Calculated properties

Within DFT (PBE), a sheet of MgCd3I8 (remark: doubtful: the cell and its end members may not have kept one structure) is found to have a ΔE_mix vs. isostructural 2D CdI₂ and 2D MgI₂ of 2.326 meV atom⁻¹.